Relaxed structures from a DFT study of the solute Co on the (111) surface of Pt (Fm-3m); unreconstructed, with the B step (close-packed, with a triangular microfacet), on the vicinal (332) surface with terraces 12.8 Å wide, one Co per 8.3 Å of step

They can include metastable forms, forms that only their symmetry keeps from distorting, and reference structures, such as a clean host or a free molecule. Many lattices were held, and may come from another functional.

A slab (1 Co and 80 Pt atoms, net moment 4.6 μB), relaxed in PBEsol with the first 39 atoms held:
81
Lattice="8.3082 0 0 0 12.9896 0 0 0 24.9" pbc="T T F"
Pt 1.385 8.266 5.522
Pt 4.154 8.266 5.522
Pt 6.923 8.266 5.522
Pt 0 10.628 5.94
Pt 2.769 10.628 5.94
Pt 5.539 10.628 5.94
Pt 1.385 0 6.357
Pt 4.154 0 6.357
Pt 6.923 0 6.357
Pt 0 2.362 6.775
Pt 2.769 2.362 6.775
Pt 5.539 2.362 6.775
Pt 1.385 4.723 7.192
Pt 4.154 4.723 7.192
Pt 6.923 4.723 7.192
Pt 0 7.085 7.61
Pt 2.769 7.085 7.61
Pt 5.539 7.085 7.61
Pt 1.385 9.447 8.027
Pt 4.154 9.447 8.027
Pt 6.923 9.447 8.027
Pt 0 11.809 8.445
Pt 2.769 11.809 8.445
Pt 5.539 11.809 8.445
Pt 1.385 1.181 8.862
Pt 4.154 1.181 8.862
Pt 6.923 1.181 8.862
Pt 0 3.543 9.28
Pt 2.769 3.543 9.28
Pt 5.539 3.543 9.28
Pt 1.385 5.904 9.697
Pt 4.154 5.904 9.697
Pt 6.923 5.904 9.697
Pt 0 8.266 10.115
Pt 2.769 8.266 10.115
Pt 5.539 8.266 10.115
Pt 1.385 10.628 10.533
Pt 4.154 10.628 10.533
Pt 6.923 10.628 10.533
Pt 0 0.011 10.928
Pt 2.766 0.014 10.915
Pt 5.542 0.014 10.915
Pt 1.384 2.414 11.347
Pt 4.154 2.411 11.341
Pt 6.925 2.414 11.347
Pt 0 4.816 11.784
Pt 2.768 4.813 11.781
Pt 5.54 4.813 11.781
Pt 1.381 7.116 12.259
Pt 4.154 7.109 12.264
Pt 6.927 7.116 12.259
Pt 0 9.467 12.633
Pt 2.768 9.451 12.604
Pt 5.54 9.451 12.604
Pt 1.374 11.8 13.006
Pt 4.154 11.808 12.975
Pt 6.934 11.8 13.006
Pt 0 1.18 13.381
Pt 2.768 1.172 13.374
Pt 5.54 1.172 13.374
Pt 1.384 3.588 13.759
Pt 4.154 3.579 13.753
Pt 6.924 3.588 13.759
Pt 0 6.087 14.476
Pt 2.767 6.073 14.463
Pt 5.541 6.073 14.463
Pt 1.366 8.41 14.769
Pt 4.154 8.389 14.765
Pt 6.942 8.41 14.769
Co 0 10.679 14.954
Pt 2.741 10.661 15.104
Pt 5.567 10.661 15.104
Pt 1.365 12.926 15.493
Pt 4.154 12.937 15.493
Pt 6.943 12.926 15.493
Pt 0 2.222 15.891
Pt 2.767 2.225 15.89
Pt 5.541 2.225 15.89
Pt 1.383 4.511 16.185
Pt 4.154 4.502 16.179
Pt 6.925 4.511 16.185

A slab (1 Co and 80 Pt atoms, net moment 4.4 μB), relaxed in PBEsol with the first 39 atoms held:
81
Lattice="8.3082 0 0 0 12.9896 0 0 0 24.9" pbc="T T F"
Pt 1.385 8.266 5.522
Pt 4.154 8.266 5.522
Pt 6.923 8.266 5.522
Pt 0 10.628 5.94
Pt 2.769 10.628 5.94
Pt 5.539 10.628 5.94
Pt 1.385 0 6.357
Pt 4.154 0 6.357
Pt 6.923 0 6.357
Pt 0 2.362 6.775
Pt 2.769 2.362 6.775
Pt 5.539 2.362 6.775
Pt 1.385 4.723 7.192
Pt 4.154 4.723 7.192
Pt 6.923 4.723 7.192
Pt 0 7.085 7.61
Pt 2.769 7.085 7.61
Pt 5.539 7.085 7.61
Pt 1.385 9.447 8.027
Pt 4.154 9.447 8.027
Pt 6.923 9.447 8.027
Pt 0 11.809 8.445
Pt 2.769 11.809 8.445
Pt 5.539 11.809 8.445
Pt 1.385 1.181 8.862
Pt 4.154 1.181 8.862
Pt 6.923 1.181 8.862
Pt 0 3.543 9.28
Pt 2.769 3.543 9.28
Pt 5.539 3.543 9.28
Pt 1.385 5.904 9.697
Pt 4.154 5.904 9.697
Pt 6.923 5.904 9.697
Pt 0 8.266 10.115
Pt 2.769 8.266 10.115
Pt 5.539 8.266 10.115
Pt 1.385 10.628 10.533
Pt 4.154 10.628 10.533
Pt 6.923 10.628 10.533
Pt 0 0.018 10.92
Pt 2.768 0.014 10.916
Pt 5.54 0.014 10.916
Pt 1.384 2.42 11.347
Pt 4.154 2.411 11.343
Pt 6.924 2.42 11.347
Pt 0 4.825 11.803
Pt 2.769 4.812 11.776
Pt 5.539 4.812 11.776
Pt 1.372 7.103 12.277
Pt 4.154 7.1 12.259
Pt 6.936 7.103 12.277
Pt 2.768 9.441 12.604
Pt 5.54 9.441 12.604
Pt 0 9.452 12.602
Pt 1.384 11.81 12.982
Pt 4.154 11.799 12.975
Pt 6.924 11.81 12.982
Pt 0 1.19 13.375
Pt 2.77 1.175 13.368
Pt 5.539 1.175 13.368
Pt 4.154 3.59 13.747
Pt 1.38 3.599 13.759
Pt 6.928 3.599 13.759
Co 0 6.014 14.352
Pt 2.722 6.051 14.442
Pt 5.586 6.051 14.442
Pt 1.355 8.327 14.754
Pt 4.154 8.342 14.756
Pt 6.953 8.327 14.754
Pt 0 10.64 15.112
Pt 2.774 10.65 15.113
Pt 5.534 10.65 15.113
Pt 1.382 12.955 15.496
Pt 4.154 12.956 15.494
Pt 6.926 12.955 15.496
Pt 0 2.251 15.883
Pt 2.772 2.257 15.867
Pt 5.537 2.257 15.867
Pt 4.154 4.548 16.166
Pt 1.339 4.566 16.164
Pt 6.969 4.566 16.164

A slab (1 Co and 80 Pt atoms, net moment 3.7 μB), relaxed in PBEsol with the first 39 atoms held:
81
Lattice="8.3082 0 0 0 12.9896 0 0 0 24.9" pbc="T T F"
Pt 1.385 8.266 5.522
Pt 4.154 8.266 5.522
Pt 6.923 8.266 5.522
Pt 0 10.628 5.94
Pt 2.769 10.628 5.94
Pt 5.539 10.628 5.94
Pt 1.385 0 6.357
Pt 4.154 0 6.357
Pt 6.923 0 6.357
Pt 0 2.362 6.775
Pt 2.769 2.362 6.775
Pt 5.539 2.362 6.775
Pt 1.385 4.723 7.192
Pt 4.154 4.723 7.192
Pt 6.923 4.723 7.192
Pt 0 7.085 7.61
Pt 2.769 7.085 7.61
Pt 5.539 7.085 7.61
Pt 1.385 9.447 8.027
Pt 4.154 9.447 8.027
Pt 6.923 9.447 8.027
Pt 0 11.809 8.445
Pt 2.769 11.809 8.445
Pt 5.539 11.809 8.445
Pt 1.385 1.181 8.862
Pt 4.154 1.181 8.862
Pt 6.923 1.181 8.862
Pt 0 3.543 9.28
Pt 2.769 3.543 9.28
Pt 5.539 3.543 9.28
Pt 1.385 5.904 9.697
Pt 4.154 5.904 9.697
Pt 6.923 5.904 9.697
Pt 0 8.266 10.115
Pt 2.769 8.266 10.115
Pt 5.539 8.266 10.115
Pt 1.385 10.628 10.533
Pt 4.154 10.628 10.533
Pt 6.923 10.628 10.533
Pt 0 0.018 10.917
Pt 2.769 0.018 10.917
Pt 5.539 0.018 10.92
Pt 1.385 2.415 11.338
Pt 4.155 2.417 11.345
Pt 6.923 2.417 11.345
Pt 0.006 4.805 11.787
Pt 2.764 4.805 11.787
Pt 5.539 4.809 11.781
Pt 1.385 7.1 12.276
Pt 4.151 7.103 12.257
Pt 6.926 7.103 12.257
Pt 0.001 9.448 12.603
Pt 2.769 9.448 12.603
Pt 5.539 9.449 12.603
Pt 1.385 11.817 12.979
Pt 4.153 11.813 12.98
Pt 6.924 11.813 12.98
Pt 0.002 1.194 13.37
Pt 2.767 1.194 13.37
Pt 5.539 1.187 13.375
Pt 1.385 3.62 13.804
Pt 4.155 3.596 13.767
Pt 6.923 3.596 13.767
Pt 0.023 6.03 14.508
Pt 2.747 6.03 14.508
Pt 5.539 6.047 14.461
Pt 1.385 8.363 14.772
Pt 4.151 8.353 14.763
Pt 6.926 8.353 14.763
Pt 0.002 10.66 15.111
Pt 2.768 10.66 15.111
Pt 5.539 10.652 15.118
Pt 1.385 12.974 15.494
Pt 4.154 12.958 15.494
Pt 6.923 12.958 15.494
Pt 5.539 2.25 15.883
Pt 0.021 2.287 15.868
Pt 2.749 2.287 15.868
Co 1.385 4.486 16.095
Pt 4.138 4.52 16.207
Pt 6.94 4.52 16.207

A slab (1 Co and 81 Pt atoms, net moment 3.3 μB), relaxed in PBEsol with the first 39 atoms held:
82
Lattice="8.3082 0 0 0 12.9896 0 0 0 24.9" pbc="T T F"
Pt 1.385 8.266 5.522
Pt 4.154 8.266 5.522
Pt 6.923 8.266 5.522
Pt 0 10.628 5.94
Pt 2.769 10.628 5.94
Pt 5.539 10.628 5.94
Pt 1.385 0 6.357
Pt 4.154 0 6.357
Pt 6.923 0 6.357
Pt 0 2.362 6.775
Pt 2.769 2.362 6.775
Pt 5.539 2.362 6.775
Pt 1.385 4.723 7.192
Pt 4.154 4.723 7.192
Pt 6.923 4.723 7.192
Pt 0 7.085 7.61
Pt 2.769 7.085 7.61
Pt 5.539 7.085 7.61
Pt 1.385 9.447 8.027
Pt 4.154 9.447 8.027
Pt 6.923 9.447 8.027
Pt 0 11.809 8.445
Pt 2.769 11.809 8.445
Pt 5.539 11.809 8.445
Pt 1.385 1.181 8.862
Pt 4.154 1.181 8.862
Pt 6.923 1.181 8.862
Pt 0 3.543 9.28
Pt 2.769 3.543 9.28
Pt 5.539 3.543 9.28
Pt 1.385 5.904 9.697
Pt 4.154 5.904 9.697
Pt 6.923 5.904 9.697
Pt 0 8.266 10.115
Pt 2.769 8.266 10.115
Pt 5.539 8.266 10.115
Pt 1.385 10.628 10.533
Pt 4.154 10.628 10.533
Pt 6.923 10.628 10.533
Pt 2.769 0.007 10.919
Pt 5.541 0.012 10.925
Pt 8.306 0.012 10.925
Pt 1.38 2.394 11.336
Pt 4.158 2.394 11.336
Pt 6.923 2.413 11.351
Pt 0.002 4.808 11.779
Pt 2.769 4.785 11.754
Pt 5.537 4.808 11.779
Pt 1.366 7.14 12.228
Pt 4.173 7.14 12.228
Pt 6.923 7.123 12.255
Pt 0.013 9.45 12.641
Pt 5.525 9.45 12.641
Pt 2.769 9.438 12.653
Pt 1.389 11.808 12.991
Pt 4.15 11.808 12.991
Pt 6.923 11.802 12.987
Pt 2.769 1.18 13.377
Pt 5.543 1.183 13.387
Pt 8.304 1.183 13.387
Pt 1.369 3.567 13.769
Pt 4.169 3.567 13.769
Pt 6.923 3.603 13.771
Pt 2.769 5.971 14.207
Pt 5.554 6.07 14.425
Pt 8.292 6.07 14.425
Pt 6.923 8.389 14.791
Pt 1.391 8.337 14.923
Pt 4.148 8.337 14.923
Pt 0.01 10.668 15.141
Pt 2.769 10.67 15.139
Pt 5.528 10.668 15.141
Pt 1.383 12.988 15.51
Pt 4.155 12.988 15.51
Pt 6.923 12.968 15.503
Pt 0.009 2.297 15.894
Pt 2.769 2.303 15.881
Pt 5.53 2.297 15.894
Pt 1.403 4.648 16.22
Pt 4.136 4.648 16.22
Pt 6.923 4.559 16.208
Co 2.769 6.826 16.451

A slab (1 Co and 81 Pt atoms, net moment 4 μB), relaxed in PBEsol with the first 39 atoms held:
82
Lattice="8.3082 0 0 0 12.9896 0 0 0 24.9" pbc="T T F"
Pt 1.385 8.266 5.522
Pt 4.154 8.266 5.522
Pt 6.923 8.266 5.522
Pt 0 10.628 5.94
Pt 2.769 10.628 5.94
Pt 5.539 10.628 5.94
Pt 1.385 0 6.357
Pt 4.154 0 6.357
Pt 6.923 0 6.357
Pt 0 2.362 6.775
Pt 2.769 2.362 6.775
Pt 5.539 2.362 6.775
Pt 1.385 4.723 7.192
Pt 4.154 4.723 7.192
Pt 6.923 4.723 7.192
Pt 0 7.085 7.61
Pt 2.769 7.085 7.61
Pt 5.539 7.085 7.61
Pt 1.385 9.447 8.027
Pt 4.154 9.447 8.027
Pt 6.923 9.447 8.027
Pt 0 11.809 8.445
Pt 2.769 11.809 8.445
Pt 5.539 11.809 8.445
Pt 1.385 1.181 8.862
Pt 4.154 1.181 8.862
Pt 6.923 1.181 8.862
Pt 0 3.543 9.28
Pt 2.769 3.543 9.28
Pt 5.539 3.543 9.28
Pt 1.385 5.904 9.697
Pt 4.154 5.904 9.697
Pt 6.923 5.904 9.697
Pt 0 8.266 10.115
Pt 2.769 8.266 10.115
Pt 5.539 8.266 10.115
Pt 1.385 10.628 10.533
Pt 4.154 10.628 10.533
Pt 6.923 10.628 10.533
Pt 0.001 0.013 10.924
Pt 2.768 0.013 10.924
Pt 5.539 0.017 10.909
Pt 4.151 2.409 11.342
Pt 6.926 2.409 11.342
Pt 1.385 2.406 11.352
Pt 0.001 4.81 11.778
Pt 2.768 4.81 11.778
Pt 5.539 4.808 11.778
Pt 1.385 7.121 12.256
Pt 4.151 7.113 12.25
Pt 6.927 7.113 12.25
Pt 2.77 9.46 12.619
Pt 5.539 9.453 12.606
Pt 8.307 9.46 12.619
Pt 1.385 11.802 13.015
Pt 4.155 11.81 12.99
Pt 6.922 11.81 12.99
Pt 0.006 1.171 13.393
Pt 2.763 1.171 13.393
Pt 5.539 1.178 13.368
Pt 1.385 3.586 13.761
Pt 4.151 3.58 13.756
Pt 6.927 3.58 13.756
Pt 5.539 6.046 14.442
Pt 0.003 6.055 14.449
Pt 2.766 6.055 14.449
Pt 4.166 8.34 14.775
Pt 6.912 8.34 14.775
Pt 1.385 8.365 14.785
Pt 5.539 10.65 15.139
Pt 2.851 10.618 15.157
Pt 8.226 10.618 15.157
Pt 4.167 12.966 15.514
Pt 6.911 12.966 15.514
Pt 1.385 0.011 15.566
Pt 5.539 2.249 15.894
Pt 2.781 2.256 15.906
Pt 8.297 2.256 15.906
Pt 1.385 4.525 16.196
Pt 4.155 4.525 16.192
Pt 6.923 4.525 16.192
Co 1.385 11.06 16.959

A slab (1 Co and 81 Pt atoms, net moment 3.7 μB), relaxed in PBEsol with the first 39 atoms held:
82
Lattice="8.3082 0 0 0 12.9896 0 0 0 24.9" pbc="T T F"
Pt 1.385 8.266 5.522
Pt 4.154 8.266 5.522
Pt 6.923 8.266 5.522
Pt 0 10.628 5.94
Pt 2.769 10.628 5.94
Pt 5.539 10.628 5.94
Pt 1.385 0 6.357
Pt 4.154 0 6.357
Pt 6.923 0 6.357
Pt 0 2.362 6.775
Pt 2.769 2.362 6.775
Pt 5.539 2.362 6.775
Pt 1.385 4.723 7.192
Pt 4.154 4.723 7.192
Pt 6.923 4.723 7.192
Pt 0 7.085 7.61
Pt 2.769 7.085 7.61
Pt 5.539 7.085 7.61
Pt 1.385 9.447 8.027
Pt 4.154 9.447 8.027
Pt 6.923 9.447 8.027
Pt 0 11.809 8.445
Pt 2.769 11.809 8.445
Pt 5.539 11.809 8.445
Pt 1.385 1.181 8.862
Pt 4.154 1.181 8.862
Pt 6.923 1.181 8.862
Pt 0 3.543 9.28
Pt 2.769 3.543 9.28
Pt 5.539 3.543 9.28
Pt 1.385 5.904 9.697
Pt 4.154 5.904 9.697
Pt 6.923 5.904 9.697
Pt 0 8.266 10.115
Pt 2.769 8.266 10.115
Pt 5.539 8.266 10.115
Pt 1.385 10.628 10.533
Pt 4.154 10.628 10.533
Pt 6.923 10.628 10.533
Pt 0 0.016 10.934
Pt 2.77 0.017 10.919
Pt 5.539 0.017 10.919
Pt 1.385 2.406 11.347
Pt 4.154 2.409 11.339
Pt 6.923 2.406 11.347
Pt 0 4.804 11.778
Pt 2.769 4.805 11.779
Pt 5.539 4.805 11.779
Pt 1.38 7.114 12.249
Pt 6.928 7.114 12.249
Pt 4.154 7.109 12.253
Pt 0 9.47 12.626
Pt 2.769 9.458 12.6
Pt 5.539 9.458 12.6
Pt 1.381 11.811 13.006
Pt 4.154 11.812 12.985
Pt 6.927 11.811 13.006
Pt 0 1.166 13.409
Pt 2.762 1.168 13.39
Pt 5.546 1.168 13.39
Pt 1.38 3.573 13.761
Pt 4.154 3.57 13.756
Pt 6.928 3.573 13.761
Pt 0 6.048 14.449
Pt 2.768 6.047 14.442
Pt 5.54 6.047 14.442
Pt 1.395 8.348 14.767
Pt 6.913 8.348 14.767
Pt 4.154 8.354 14.765
Pt 2.78 10.636 15.124
Pt 5.528 10.636 15.124
Pt 0 10.587 15.184
Pt 4.154 12.949 15.522
Pt 1.471 12.965 15.572
Pt 6.837 12.965 15.572
Pt 0 2.226 15.92
Pt 2.778 2.257 15.907
Pt 5.53 2.257 15.907
Pt 1.381 4.517 16.19
Pt 4.154 4.524 16.191
Pt 6.927 4.517 16.19
Co 0 11.964 17.131
